DFT results

Within WC, PdPt2Au2Ag [Amm2] (remark: doubtful: it includes the strain energy of another functional's geometry) is found to have a mixing energy relative to Pt3Au2Ag and Pd3Au2Ag in the Amm2 structure of 6.455 meV atom⁻¹.